Calculated properties

Calculations on TiCoNiSi3 (R3m) ((0001) biaxial strain, ε = +2%) with PBE yield a lattice constant a of 3.918 Å, a lattice parameter c of 19.20 Å, a theoretical density of 4.874 g/cm^3, an avg. NN distance rNN of 2.358 Å, a shortest Ni nearest-neighbour distance of 2.385 Å and a d_max from Ni to its first coordination shell of 2.506 Å.
Calculations on ordered Al0.25Ga0.75N (Cm) with LDA yield a lattice constant a of 11.56 Å, a b of 3.140 Å, a lattice parameter c of 5.435 Å, a theoretical density of 5.569 g/cm^3, an avg. NN distance rNN of 1.906 Å and an interaxial angle β in the conventional cell of 118.0 °.